At the r²SCAN+U level, the (110) surface of Sr2CrTaO6 (Fm-3m) (ending in half a plane of O over Sr2CrTaO2, from the bulk band edges) shows an ionization energy of 5.8 eV.
According to DFT (r2SCAN), the (112) surface of Ag2MgSnS4 (I-4) (ending in half a plane of S over Ag2MgSn, from the bulk band edges) has an ionization energy of 7.1 eV.